GaAl2 [I4/mmm] | WC | DOS within ~0.2 eV of E_F 0.401 states/eV per atom
WReS2Te2 [P-6m2], in the unit cell of VReS2Te2 | r2SCAN+rVV10 | DOS within ~0.2 eV of E_F 0.451 states/eV per atom